formula, case, functional, remark, result
a-SiO2 (4.1 OH/nm²), "reaction [C2H2N3]* + HfCl4 → Cl* + [C2H2N3]HfCl3 at a full inhibitor layer of 1,2,4-triazole (bound by triazole + OH* → C2H2N3* + H2O; 3.4 per nm²), less one molecule per cell,, A = 1.45 nm² per cell", r2SCAN+rVV10, one patch of a glass that a learned potential made; the slab has a lower form, QTAIM charge of the reacting Si atom at the transition state 3.27 e; QTAIM charge of the reacting N atom at the transition state -0.90 e; QTAIM charge of the reacting Hf atom at the transition state 2.48 e; QTAIM charge of the reacting Cl atom at the transition state -0.74 e
β-Si3N4(0001) terminated with 6.0 NH2/nm² and 6.0 NH/nm², "etch step (*N)2(*NH)Si(NH2) + H2O(g) → (*N)2Si(NH2)(OH)···*NH2 (H2O adding across the Si-N back bond (to *NH)), surface area of 1.50 nm² per cell", r2SCAN+rVV10, -, Bader atomic charge of the reacting silicon atom in the transition-state structure 3.21 e; Bader atomic charge of the reacting nitrogen atom in the transition-state structure -1.92 e; Bader atomic charge of the reacting oxygen atom in the transition-state structure -1.36 e; Bader atomic charge of the reacting hydrogen atom in the transition-state structure 0.56 e